| crystal | symmetry | system | functional | remark | result |
|---|---|---|---|---|---|
| the gas-phase ion-pair formation e⁻ + GeCl2(NMe2) → GeCl(NMe2)⁺ + Cl⁻ + e⁻ | - | - | ωB97M-V//ωB97X-D3(BJ) | not checked against measurements | thermochemical onset at 0 K 6.69 eV |
| polar orthorhombic HfO2 (space group Pca2_1) with 6.25% of the cations replaced by La and 6.25% by Ta | - | one Hf28La2Ta2O64 quasi-random supercell as a single-domain (001) film, equibiaxial strain of +2%, Voigt axes set with 1 on the long axis and 3 on the polarization vector counted from the fluorite structure | r2SCAN | not checked against measurements | elastic stiffness constant C44 81 GPa; elastic stiffness constant C55 41 GPa; elastic stiffness constant C66 89 GPa |
| the gas-phase reaction CH3CHCH2 → CH2CHCH2 + H | - | - | ωB97M-V//PBE0-D3(BJ) | - | 298 K enthalpy of reaction 364.5 kJ mol⁻¹ |
| electron-induced heterolysis InH(NH2) → InH⁺ + NH2⁻ in the gas phase | - | - | CCSD(T)//ωB97X-D3(BJ) | not checked against measurements | thermochemical onset at 0 K 8.92 eV |
| reaction Co(CH3CH(CH2)NC(CH3)NCH(CH3)CH3)(iPr-amd)* → Co(iPr-amd)* + CH3CH(CH2)NC(CH3)NCH(CH3)CH3* on Co/Si-terminated CoSi(100) | - | iPr-amd: N,N'-diisopropylacetamidinate | rev-vdW-DF2 | this method puts whole depositions too far uphill | energy change of the surface reaction, each species adsorbed on its own -0.63 eV |
| polar Pca2₁ phase of HfO2 with 12.5 cat.% Sc and F on 6.25% of anion sites | - | unstressed, one Hf28Sc4O60F4 special quasi-random structure, single-domain, long axis labelled 1, positive 3 along the polarization relative to the fluorite parent phase | r2SCAN | not checked against measurements | elastic stiffness constant C11 371 GPa; elastic stiffness constant C22 393 GPa; elastic stiffness constant C33 395 GPa; elastic stiffness constant C23 128 GPa; elastic stiffness constant C13 102 GPa; elastic stiffness constant C12 138 GPa |
| MoO2(NH)Cl2(ad) → MoO2(HCl)NCl(ad) step on the Mo/N termination of β-Mo2N(001) | - | - | RPBE//rev-vdW-DF2 | this method puts whole depositions too far uphill | energy change of the surface reaction, each species adsorbed on its own 1.17 eV |
| aqueous cleavage of the Si-F bond of Si(OSiH3)3-F (a cluster model of fluorinated SiO2) by water | - | 3 additional explicit water molecules, pure water, associative mechanism | PBE0-D3(BJ)/SMD//B3LYP-D4 | this method missed its lab check; in ωB97M-V/SMD it lies below a neighboring minimum, so is no barrier from that side | ΔG(TS3, H transfer) vs. separated reactants at 25 °C 52.5 kJ mol⁻¹ |
| wurtzite Al0.67Sc0.33N alloyed with Zn at 8.33% of the metal sites and O at 8.33% of the non-metal sites | - | stress-free, Al28Sc16Zn4N44O4 SQS supercell, one configuration | PBEsol | the same calculation in r2SCAN+rVV10 missed its lab check | k_t² 27.9 % |
| Pt2Al3 | P-3m1 | jump of one host Pt atom into a neighboring Pt vacancy, 2.98 Å jump with fractional vector 0.33, 0.67, -0.33 | RPBE + a wind-force scattering model | the same calculation in r2SCAN missed its lab check; its sign is often wrong in transition metals | wind effective valence times resistivity, K, with the current parallel to the atomic jump (negative sign for a wind force along the electron flow) -432 micro-ohm cm |
| Pt(MeCp)Me3 adsorbed on bare Co(0001) | - | coverage 1.19 per nm², reacted: split into PtC7H10 (on Co) and 2 × CH3 (on Co), 5 Pt-C bonds opened | rev-vdW-DF2 | the same calculation in r2SCAN+rVV10 missed its lab check; other products may be lower | reaction energy for chemisorption from the gas, with reaction at the surface (negative = exothermic) -2.15 eV |
| R-stacked bilayer WSe2 halfway between the AbA BcB and AbA CaC stackings | - | compressed along the stacking direction at 1 GPa, stacking written bottom first, anions in caps | optB86b-vdW | not checked against measurements; sensitive to the choice of valence shells | H − H(AbA BcB) 22.42 meV per unit cell; interlayer distance between facing atomic planes 3.185 angstrom |